First-principles data

When ZrNiPdSn (space group F-43m) is calculated with r2SCAN, the interband ε2 (3 eV) is 14 and the interband ε2 (5 eV) is 11.
We ran r2SCAN on Ta4Rh5 (space group I4/mmm) and found that its interband ε2 (3 eV) is 30 and its interband ε2 (5 eV) is 14.
We ran r2SCAN on Zr3Ga (space group Pm-3m) and found that its interband ε2 (0.5 eV) is 73, its interband ε2 (0.75 eV) is 64, its interband ε2 (1 eV) is 53, its interband ε2 (1.25 eV) is 38, its interband ε2 (1.5 eV) is 33 and its interband ε2 (2 eV) is 20.
We ran r2SCAN on La2MgRh2 (space group P4/mbm) and found that its interband ε2 (0.5 eV) is 67, its interband ε2 (0.75 eV) is 41, its interband ε2 (1 eV) is 40, its interband ε2 (1.25 eV) is 34, its interband ε2 (1.5 eV) is 34 and its interband ε2 (2 eV) is 22.
When Nb5Ge2As (space group I4/mcm) is calculated with r2SCAN, the interband ε2 (3 eV) is 16 and the interband ε2 (5 eV) is 12.
When Sr2YbS3 (space group P-3m1) is calculated with r2SCAN+rVV10, the interband ε2 (0.5 eV) is 6.4, the interband ε2 (0.75 eV) is 3.7, the interband ε2 (1 eV) is 2.3, the interband ε2 (1.25 eV) is 1.8, the interband ε2 (1.5 eV) is 1.5 and the interband ε2 (2 eV) is 1.3.
When Ba4SrAu5 (space group P4/mmm) is calculated with r2SCAN, the interband ε2 (0.5 eV) is 18, the interband ε2 (0.75 eV) is 6.4, the interband ε2 (1 eV) is 6.0, the interband ε2 (1.25 eV) is 5.7, the interband ε2 (1.5 eV) is 6.2 and the interband ε2 (2 eV) is 5.4.
We ran r2SCAN on SrNiP (space group P63/mmc) and found that its interband ε2 (3 eV) is 4.9 and its interband ε2 (5 eV) is 4.9.
We ran r2SCAN on MgRhSi2 (space group Cmcm) and found that its interband ε2 (3 eV) is 16 and its interband ε2 (5 eV) is 9.5.
We ran r2SCAN on Y3MgPd2 (space group P4/mmm) and found that its interband ε2 (3 eV) is 5.2 and its interband ε2 (5 eV) is 9.4.
We ran r2SCAN on Sc3Ru4Sn (space group R-3m) and found that its interband ε2 (0.5 eV) is 119, its interband ε2 (0.75 eV) is 58, its interband ε2 (1 eV) is 27, its interband ε2 (1.25 eV) is 16, its interband ε2 (1.5 eV) is 9.5 and its interband ε2 (2 eV) is 13.
When Ag4Au2Ga (space group Cmmm) is calculated with r2SCAN, the interband ε2 (0.5 eV) is 74, the interband ε2 (0.75 eV) is 62, the interband ε2 (1 eV) is 42, the interband ε2 (1.25 eV) is 33, the interband ε2 (1.5 eV) is 19 and the interband ε2 (2 eV) is 11.
When Pd6InO8 (space group Fm-3m) is calculated with r2SCAN, the interband ε2 (0.5 eV) is 1.6, the interband ε2 (0.75 eV) is 1.7, the interband ε2 (1 eV) is 1.5, the interband ε2 (1.25 eV) is 0.72, the interband ε2 (1.5 eV) is 0.22 and the interband ε2 (2 eV) is 3.2.
When YSc2Ag (space group Immm) is calculated with r2SCAN, the interband ε2 (0.5 eV) is 72, the interband ε2 (0.75 eV) is 40, the interband ε2 (1 eV) is 27, the interband ε2 (1.25 eV) is 21, the interband ε2 (1.5 eV) is 18 and the interband ε2 (2 eV) is 16.
When ErOsB4 (space group Pbam) is calculated with r2SCAN, the interband ε2 (0.5 eV) is 34, the interband ε2 (0.75 eV) is 23, the interband ε2 (1 eV) is 18, the interband ε2 (1.25 eV) is 17, the interband ε2 (1.5 eV) is 14 and the interband ε2 (2 eV) is 11.
We ran r2SCAN on Sc2Zr3Ni2 (space group C2/m) and found that its interband ε2 (0.5 eV) is 65, its interband ε2 (0.75 eV) is 51, its interband ε2 (1 eV) is 39, its interband ε2 (1.25 eV) is 32, its interband ε2 (1.5 eV) is 30 and its interband ε2 (2 eV) is 23.